Simulation summary

compound & space group & system & theory & remark & surface formation energy [J/m2] \\
\hline
SnNiBa & P2₁3 & (110) face, 9.7 Å thin film & DFT-HSE06 & doubtful: it includes the strain energy of another functional's geometry & 0.7 \\
RuCrTa₆ & I4/mmm & (100) face, 8.9 Å thin film & DFT-HSE06 & doubtful: it includes the strain energy of another functional's geometry & 3.0 \\
Ti2Fe & I4/mmm & (101) surface, 8.4 Å film & EAM (force field) & - & 2.0 \\
IrSiTe & P21/c & (001) surface, 11.6 Å film & DFT-r2SCAN & - & 1.2 \\
Ti₃Ta₂C₅ & Immm & (001) face, 7.7 Å thin film & PET-OMAD-S (machine-learned potential) & - & 3.6 \\
MgBiO3 & R-3 & (11-20) surface, 5.6 Å film & DFT (LDA) & doubtful: it includes the strain energy of another functional's geometry & 0.8 \\
AlCuNi & Cmcm & (001) face, 5.7 Å thin film & DFT (LDA) & doubtful: it includes the strain energy of another functional's geometry & 2.2 \\
MoRu2Si & P4/mmm & (110) surface, 4.0 Å film & DFT-HSE06 & doubtful: it includes the strain energy of another functional's geometry & 2.8 \\